Calculated properties

| Compound | Symmetry | Case | Functional | Interstitial hydrogen binding energy [eV] | Relaxation volume of one H interstitial [Å³] | net spin moment change of the simulation cell after inserting one hydrogen atom [μ_B] |
|---|---|---|---|---|---|---|
| InZr2N3 | R-3m | interstitial H | DFT-r2SCAN | -0.30 | 8.7 | 0.00 |
| trigonal Ti5N6 | P3 | H interstitial defect | DFT-r2SCAN | 1.29 | -0.9 | 0.00 |